DFT results

Crystal  Space group  System  Theory  Result
tungsten mononitride  Pm-3m, #221  boron trapped by the nitrogen vacancy, B next to 6 W  DFT (r2SCAN)  minimum B-W distance 2.15 Å; B distance to the closest unrelaxed W site (occupied sites only) 2.03 Å; off-centre distance of B from the nearest N vacancy site 2.9 Å
B at the Σ11(332)[1-10] STGB in bcc W  -  interstitial, 1.06 solute atoms per nm²  DFT (r2SCAN)  minimum B-W distance 2.15 Å; B solute Bader net charge -1.06 e; normal expansion relative to the clean grain boundary 0.09 Å